First-principles data

With r2SCAN+U, we obtain for Fe₂TlF₇ [P2₁] a ΔH_f of -2.50 eV/atom.
Experiment gives NiO (Fm-3m) a density of 6.8 g/cm³ (NaCl type, pycnometry). With r2SCAN+U, we obtain for bunsenite (NiO) a density ρ of 6.78 g/cm3 and an energy relative to competing phases of -98 meV/atom.
Calculations on Cs2NaBiCl6 [Fm-3m] with DFT (r2SCAN) yield a density ρ of 3.67 g/cm3, an energy relative to competing phases of -11 meV/atom and an atomization energy per atom of 3.13 eV/atom.
With r2SCANh, we obtain for AgCdBS3 [C2221] a ΔH_f of -0.50 eV/atom.
With DFT (r2SCAN), we obtain for Ta₃N₄ [I4̄3d] a mean atomic volume of 9.8 Å³/atom.
With r2SCAN+U, we obtain for LiCrTcO4 [P21] a ΔH_f of -2.09 eV/atom.
Calculations on Li2Au2Si [C2/m] with DFT (r2SCAN) yield a net magnetic moment μ of 0.00 μ_B/atom.
With DFT (r2SCAN), we obtain for Co₂NaO₄ [Pmmn] a mean atomic volume of 10.6 Å³/atom.